Simulation summary

Al3Sc (Pm-3m), Hf on Sc's site | r2SCAN | Bader charge of Hf 0.75 e | magnetic moment of Hf 0.0 μB | relaxation volume -2.0 Å³ | shortest Hf-Al distance 2.89 Å
gaseous CaBr, name: calcium monobromide | r²SCAN-D4//ωB97X-D3(BJ) (remark: not checked against measurements) | vertical ionization energy 5.93 eV | adiabatic ionization energy 5.88 eV | vertical electron affinity 1.02 eV | adiabatic electron affinity 1.08 eV | anion vertical detachment energy 1.10 eV